* orthorhombic CsMnThS3 (Cmcm): r2SCAN+rVV10 average Bader volume of Cs 37.1 Å³, average Bader volume of Mn 13.8 Å³, average Bader volume of Th 21.4 Å³, average Bader volume of S 32.0 Å³
* rhombohedral BaZn3V2O8(OH)2 (R-3m): r²SCAN average Bader volume of Ba 25.5 Å³, average Bader volume of Zn 8.6 Å³, average Bader volume of V 7.5 Å³, average Bader volume of O 14.4 Å³, average Bader volume of H 1.3 Å³
* rhombohedral Sr3Pt8Sn (R3m): r²SCAN average Bader volume of Sr 16.3 Å³, average Bader volume of Pt 20.7 Å³, average Bader volume of Sn 20.4 Å³
* tetragonal RhZn2Al (I4/mmm): r²SCAN average Bader volume of Rh 21.0 Å³, average Bader volume of Zn 13.0 Å³, average Bader volume of Al 7.2 Å³
* ScTi4S8 (R-3m): r²SCAN average Bader volume of Sc 10.1 Å³, average Bader volume of Ti 9.1 Å³, average Bader volume of S 25.0 Å³
* orthorhombic AlTaO4 (aluminum tantalate) (Cmmm): r²SCAN average Bader volume of Al 3.4 Å³, average Bader volume of Ta 8.8 Å³, average Bader volume of O 12.4 Å³
* tetragonal K2HfI2Br4 (I4/mmm): r2SCAN+rVV10 average Bader volume of K 24.5 Å³, average Bader volume of Hf 12.8 Å³, average Bader volume of I 48.6 Å³, average Bader volume of Br 39.2 Å³
* triclinic C21H14O2Se (P1): r2SCAN+rVV10 average Bader volume of C 10.8 Å³, average Bader volume of H 6.5 Å³, average Bader volume of O 16.0 Å³, average Bader volume of Se 28.2 Å³
* orthorhombic Pd4AuTe (Cmmm): r²SCAN average Bader volume of Pd 15.8 Å³, average Bader volume of Au 17.8 Å³, average Bader volume of Te 18.9 Å³
* tetragonal Sc3Ir2Ag (P4/mmm): r²SCAN average Bader volume of Sc 10.3 Å³, average Bader volume of Ir 25.1 Å³, average Bader volume of Ag 25.2 Å³
* triclinic C16H26N2S2 (P-1): r2SCAN+rVV10 average Bader volume of C 9.0 Å³, average Bader volume of H 7.0 Å³, average Bader volume of N 11.2 Å³, average Bader volume of S 26.7 Å³
* Pd2SbTe (P-6m2): r²SCAN average Bader volume of Pd 18.2 Å³, average Bader volume of Sb 22.9 Å³, average Bader volume of Te 25.8 Å³
* ScTiPd2 (Fm-3m): r²SCAN average Bader volume of Sc 10.3 Å³, average Bader volume of Ti 11.2 Å³, average Bader volume of Pd 22.8 Å³
* monoclinic Pt2Cu3Au2 (C2/m): r²SCAN average Bader volume of Pt 17.1 Å³, average Bader volume of Cu 11.1 Å³, average Bader volume of Au 16.8 Å³
* orthorhombic Zr6Zn5Sn (Immm): r²SCAN average Bader volume of Zr 17.0 Å³, average Bader volume of Zn 19.7 Å³, average Bader volume of Sn 26.9 Å³
* BaPdGaGe2 (I-4m2): r²SCAN average Bader volume of Ba 25.2 Å³, average Bader volume of Pd 21.6 Å³, average Bader volume of Ga 17.8 Å³, average Bader volume of Ge 21.9 Å³